Calculated properties

According to r2SCAN meta-GGA, Mg3Na4Te [P321] has a transparency bandwidth above the lowest plasmon energy of 0.00 eV, a width of the photon-energy interval showing hyperbolic behaviour of 0.35 eV, a C* of 15, a lightness L* of 88, a colour coordinate a* of -4 and a yellowness (b*) of 15. At the r2SCAN meta-GGA level, KBaBi2O6 [Fm-3m] shows a transparency bandwidth above the lowest plasmon energy of 0.36 eV, a width of the photon-energy interval showing hyperbolic behaviour of 0.00 eV, a C* of 10, a lightness L* of 35, a colour coordinate a* of -7 and a yellowness (b*) of -7. According to r2SCAN meta-GGA, BaS3Ta [P63/mmc] has a transparency bandwidth above the lowest plasmon energy of 0.83 eV, a width of the photon-energy interval showing hyperbolic behaviour of 0.45 eV, a C* of 6, a lightness L* of 61, a colour coordinate a* of -5 and a yellowness (b*) of -2. At the r2SCAN meta-GGA level, AsCaPd [Pnma] shows a transparency bandwidth above the lowest plasmon energy of 0.00 eV, a width of the photon-energy interval showing hyperbolic behaviour of 0.00 eV, a C* of 16, a lightness L* of 56, a colour coordinate a* of -3 and a yellowness (b*) of -16. According to r2SCAN meta-GGA, Pd2Sb [I4/mmm] has a transparency bandwidth above the lowest plasmon energy of 0.00 eV, a width of the photon-energy interval showing hyperbolic behaviour of 0.00 eV and a lowest of the three principal plasma energies of 5.28 eV. According to r2SCAN meta-GGA, KO6W2 [Fm-3m] has a transparency bandwidth above the lowest plasmon energy of 1.41 eV, a width of the photon-energy interval showing hyperbolic behaviour of 0.00 eV, a C* of 56, a lightness L* of 28, a colour coordinate a* of 54 and a yellowness (b*) of -14. According to r2SCAN meta-GGA, KMo3S3 [P63/m] has a transparency bandwidth above the lowest plasmon energy of 1.23 eV, a width of the photon-energy interval showing hyperbolic behaviour of 0.49 eV, a C* of 9, a lightness L* of 66, a colour coordinate a* of 0.00 and a yellowness (b*) of -9. According to r2SCAN meta-GGA, As4BaCu4Ra [Cmmm] has a transparency bandwidth above the lowest plasmon energy of 0.09 eV, a width of the photon-energy interval showing hyperbolic behaviour of 0.12 eV, a C* of 6, a lightness L* of 57, a colour coordinate a* of 3 and a yellowness (b*) of -5. According to r2SCAN meta-GGA, InLi2Mg [F-43m] has a transparency bandwidth above the lowest plasmon energy of 0.21 eV, a width of the photon-energy interval showing hyperbolic behaviour of 0.00 eV, a C* of 21, a lightness L* of 77, a colour coordinate a* of -11 and a yellowness (b*) of -18. At the r2SCAN+rVV10 level, CsF3Sc [P63/mmc] shows a transparency bandwidth above the lowest plasmon energy of 5.95 eV, a width of the photon-energy interval showing hyperbolic behaviour of 2.28 eV, a C* of 10, a lightness L* of 62, a colour coordinate a* of -2 and a yellowness (b*) of 10. At the r2SCAN meta-GGA level, MoO6Re [P4/mmm] shows a transparency bandwidth above the lowest plasmon energy of 0.57 eV, a width of the photon-energy interval showing hyperbolic behaviour of 0.00 eV, a C* of 25, a lightness L* of 47, a colour coordinate a* of -11 and a yellowness (b*) of -22. At the r2SCAN meta-GGA level, S2SrY [R-3m] shows a transparency bandwidth above the lowest plasmon energy of 1.79 eV, a width of the photon-energy interval showing hyperbolic behaviour of 0.00 eV, a C* of 59, a lightness L* of 49, a colour coordinate a* of 43 and a yellowness (b*) of 40. At the r2SCAN meta-GGA level, Li2PtSi [P42/mmc] shows a transparency bandwidth above the lowest plasmon energy of 0.00 eV, a width of the photon-energy interval showing hyperbolic behaviour of 0.00 eV, a C* of 13, a lightness L* of 78, a colour coordinate a* of -4 and a yellowness (b*) of 12. At the r2SCAN meta-GGA level, N6Y [P63/m] shows a transparency bandwidth above the lowest plasmon energy of 0.00 eV, a width of the photon-energy interval showing hyperbolic behaviour of 0.27 eV, a C* of 18, a lightness L* of 68, a colour coordinate a* of -3 and a yellowness (b*) of -18. At the r2SCAN meta-GGA level, N2YZr [R-3m] shows a transparency bandwidth above the lowest plasmon energy of 0.43 eV, a width of the photon-energy interval showing hyperbolic behaviour of 0.00 eV, a lightness L* of 76, a yellowness (b*) of 70, a lowest of the three principal plasma energies of 6.05 eV and an α_sol (flat surface) of 31 %. At the r2SCAN meta-GGA level, AuCsK [Pnma] shows a transparency bandwidth above the lowest plasmon energy of 0.00 eV, a width of the photon-energy interval showing hyperbolic behaviour of 0.00 eV, a C* of 55, a lightness L* of 62, a colour coordinate a* of 27 and a yellowness (b*) of 48. According to r2SCAN+rVV10, BaBiI [P4/nmm] has a transparency bandwidth above the lowest plasmon energy of 0.09 eV, a width of the photon-energy interval showing hyperbolic behaviour of 1.91 eV, a C* of 40, a lightness L* of 66, a colour coordinate a* of 33 and a yellowness (b*) of 23. At the r2SCAN+rVV10 level, Br2ISe [Imm2] shows a transparency bandwidth above the lowest plasmon energy of 3.17 eV, a width of the photon-energy interval showing hyperbolic behaviour of 3.03 eV, a C* of 5, a lightness L* of 78, a colour coordinate a* of -1 and a yellowness (b*) of 4. At the r2SCAN meta-GGA level, Lu4S5 [I4/m] shows a transparency bandwidth above the lowest plasmon energy of 0.90 eV, a width of the photon-energy interval showing hyperbolic behaviour of 0.00 eV, a C* of 42, a lightness L* of 39, a colour coordinate a* of 42 and a yellowness (b*) of -1. At the r2SCAN meta-GGA level, Sr2Re2O3N3 [R-3m] shows a transparency bandwidth above the lowest plasmon energy of 0.00 eV, a width of the photon-energy interval showing hyperbolic behaviour of 0.90 eV, a C* of 36, a lightness L* of 70, a colour coordinate a* of -8 and a yellowness (b*) of 35. According to r2SCAN+D4, Cl5Hg2Zr [I4/m] has a transparency bandwidth above the lowest plasmon energy of 0.00 eV, a width of the photon-energy interval showing hyperbolic behaviour of 1.22 eV, a C* of 1, a lightness L* of 44, a colour coordinate a* of 1 and a yellowness (b*) of 0.00. According to r2SCAN meta-GGA, B2 PdAl [Pm-3m] has a transparency bandwidth above the lowest plasmon energy of 0.00 eV, a width of the photon-energy interval showing hyperbolic behaviour of 0.00 eV, a C* of 47, a lightness L* of 78, a colour coordinate a* of 32 and a yellowness (b*) of 34. At the r2SCAN meta-GGA level, Se5Y4 [I4/m] shows a transparency bandwidth above the lowest plasmon energy of 0.66 eV, a width of the photon-energy interval showing hyperbolic behaviour of 0.00 eV, a C* of 22, a lightness L* of 36, a colour coordinate a* of 1 and a yellowness (b*) of -22. According to r2SCAN meta-GGA, Ge5Li5Mg3Pd5 [R3m] has a transparency bandwidth above the lowest plasmon energy of 0.00 eV, a width of the photon-energy interval showing hyperbolic behaviour of 0.00 eV, a C* of 53, a lightness L* of 92, a colour coordinate a* of -11 and a yellowness (b*) of 52. According to r2SCAN+rVV10, BaMg2RhH8 [R-3m] has a transparency bandwidth above the lowest plasmon energy of 0.00 eV, a width of the photon-energy interval showing hyperbolic behaviour of 0.00 eV, a C* of 41, a lightness L* of 54, a colour coordinate a* of -25 and a yellowness (b*) of 33. At the r2SCAN+rVV10 level, half-Heusler MgPtSb shows a transparency bandwidth above the lowest plasmon energy of 0.00 eV, a width of the photon-energy interval showing hyperbolic behaviour of 0.00 eV, a C* of 38, a lightness L* of 56, a colour coordinate a* of 38 and a yellowness (b*) of -2. At the r2SCAN+rVV10 level, Ba2CdTe [Fm-3m] shows a transparency bandwidth above the lowest plasmon energy of 0.00 eV, a width of the photon-energy interval showing hyperbolic behaviour of 0.00 eV, a C* of 33, a lightness L* of 46, a colour coordinate a* of 24 and a yellowness (b*) of -22. At the r2SCAN+rVV10 level, Cl3Pd [Immm] shows a transparency bandwidth above the lowest plasmon energy of 2.64 eV, a width of the photon-energy interval showing hyperbolic behaviour of 1.65 eV, a C* of 8, a lightness L* of 72, a colour coordinate a* of 6 and a yellowness (b*) of 4. At the r2SCAN meta-GGA level, delta-NTa shows a transparency bandwidth above the lowest plasmon energy of 0.00 eV, a width of the photon-energy interval showing hyperbolic behaviour of 0.00 eV, a lightness L* of 96 and a lowest of the three principal plasma energies of 10.99 eV. At the r2SCAN+rVV10 level, HgINa [Cmcm] shows a transparency bandwidth above the lowest plasmon energy of 0.73 eV, a width of the photon-energy interval showing hyperbolic behaviour of 0.72 eV, a C* of 8, a lightness L* of 68, a colour coordinate a* of -7 and a yellowness (b*) of -4. According to r2SCAN meta-GGA, IrO2Cl [Cmcm] has a transparency bandwidth above the lowest plasmon energy of 1.42 eV, a width of the photon-energy interval showing hyperbolic behaviour of 1.38 eV, a C* of 9, a lightness L* of 66, a colour coordinate a* of 4 and a yellowness (b*) of 8. At the r2SCAN+rVV10 level, CaC2 [Immm] shows a transparency bandwidth above the lowest plasmon energy of 0.00 eV, a width of the photon-energy interval showing hyperbolic behaviour of 0.48 eV, a C* of 1, a lightness L* of 60, a colour coordinate a* of 1 and a yellowness (b*) of -1.